First-principles data

DFT-PBEsol predicts that V₃Co₂ [P4/mmm, #123] has a ΔEf of -0.06 eV atom⁻¹.
DFT (LDA) gives BiSeBr [P2₁/m, #11] a ΔEf of -0.67 eV atom⁻¹.
DFT-r2SCAN predicts that KScIn2Br6 [R3] (R3 order with 70% unlike pairs) has a ΔEf of -1.58 eV atom⁻¹.
DFT (LDA) predicts that Sc₆Zn₅In [Cmmm, #65] has a ΔEf of -0.43 eV atom⁻¹.
PET-OMat-S (machine-learned potential) predicts that RhCuPt3 [I4mm] has a ΔEf of 0.01 eV atom⁻¹.
r²SCAN+rVV10 predicts that Ca2IrInO6 [C2/m] (remark: doubtful: it includes the strain energy of another functional's geometry) has a ΔEf of -2.13 eV atom⁻¹.
DFT-r2SCAN gives CaNiSi2 [Cmmm] a ΔEf of -0.58 eV atom⁻¹.
DFT-HSE06 predicts that URh₂Ge₂ [P4/nmm, #129] (remark: not the ground state; doubtful: it includes the strain energy of another functional's geometry) has a ΔEf of -0.97 eV atom⁻¹.
DFT (LDA) gives MgCeNi₂P₂ [P3̄m1, #164] a ΔEf of -0.96 eV atom⁻¹.
optB86b-vdW predicts that Mg₃Pd₄Ga₂ [P3̄m1, #164] (remark: doubtful: it includes the strain energy of another functional's geometry) has a ΔEf of -0.63 eV atom⁻¹.
DFT-r2SCAN predicts that LaBiS [P4/nmm] (remark: doubtful: it includes the strain energy of another functional's geometry) has a ΔEf of -1.70 eV atom⁻¹.
DFT-r2SCAN gives Hf₄Si₂CN [P3̄m1, #164] a ΔEf of -1.02 eV atom⁻¹.
DFT-r2SCAN gives CoPtNi6 [P-6m2] a ΔEf of 0.01 eV atom⁻¹.
DFT-HSE06 predicts that Sc₂RuPd [Fm3̄m, #225] (remark: doubtful: it includes the strain energy of another functional's geometry) has a ΔEf of -0.94 eV atom⁻¹.
WC predicts that CsIF [I4/mmm, #139] has a ΔEf of -2.18 eV atom⁻¹.
SevenNet-l3i5 (machine-learned potential) predicts that YSe [P6₃mc, #186] (remark: doubtful: it relaxed to a cell whose proportions differ from the given one's by over 8%) has a ΔEf of -1.31 eV atom⁻¹.
DFT-r2SCAN gives Hf2WSe3Te3 [P3m1] (remark: doubtful: it includes the strain energy of another functional's geometry) a ΔEf of -0.88 eV atom⁻¹.
DFT-r2SCAN predicts that ZrPt6Cu [P4/mmm] has a ΔEf of -0.64 eV atom⁻¹.
rev-vdW-DF2 predicts that BiSbSe₄ [C2/m, #12] has a ΔEf of -0.18 eV atom⁻¹.
DFT-r2SCAN predicts that Fe₃CoPt₂Ni₂ [Pmmm, #47] (remark: doubtful: it includes the strain energy of another functional's geometry) has a ΔEf of -0.22 eV atom⁻¹.
DFT-PBEsol gives BaAu₂SiS₃Se [P1, #1] a ΔEf of -0.82 eV atom⁻¹.
PET-OMat-S (machine-learned potential) predicts that Nb₃VRh₄ [I4/mmm, #139] has a ΔEf of -0.36 eV atom⁻¹.
MACE-MPA-0 (machine-learned potential) predicts that Co3CuAl4 [P2/m] has a ΔEf of -0.41 eV atom⁻¹.
DFT (LDA) gives Co₂FeB₂ [P4/mbm, #127] (remark: doubtful: it includes the strain energy of another functional's geometry) a ΔEf of -0.26 eV atom⁻¹.
SOGGA11 gives InAl₄P₄Sb [Imm2, #44] a ΔEf of -0.53 eV atom⁻¹.
RPA@r²SCAN gives Sc₃FeSn [Pm3̄m, #221] (remark: doubtful: it includes the strain energy of another functional's geometry) a ΔEf of -0.06 eV atom⁻¹.
DFT-PBEsol predicts that SnAs₂Se₂Te₂ [I4̄m2, #119] has a ΔEf of 0.02 eV atom⁻¹.
vdW-DF gives Ti2Au3 [Cmcm] (remark: doubtful: it includes the strain energy of another functional's geometry) a ΔEf of -0.32 eV atom⁻¹.
SOGGA11 predicts that Sc₄NiIn₃ [P4/mmm, #123] (FM state) has a ΔEf of -0.51 eV atom⁻¹.
DFT-PBEsol gives MgLi₂SiS₄ [Aem2, #39] a ΔEf of -1.02 eV atom⁻¹.
SevenNet-0 (machine-learned potential) gives GdAgOSe [P4/nmm, #129] a ΔEf of -1.95 eV atom⁻¹.
optB88-vdW predicts that Os₈Al [I4/mmm, #139] (remark: doubtful: it includes the strain energy of another functional's geometry) has a ΔEf of 0.48 eV atom⁻¹.